{"formula": "Ag-In-Sn compound AgIn2Sn2", "sg": "I4mm", "case": "neutral vacancy on the indium sublattice (V_In) (next to 4 Ag, 4 In and 4 Sn), supercell size: 25 atoms", "xc": "GAM", "electronic density of states near the Fermi level (within about 0.4 eV) [states/eV per atom]": 0.438}
{"formula": "Sc-Ru-Co compound Sc2RuCo", "sg": "Fm-3m", "case": "(110) facet, slab thickness = 11.0 Å", "xc": "HSE06 hybrid DFT", "electronic density of states near the Fermi level (within about 0.2 eV) [states/eV per atom]": 0.537}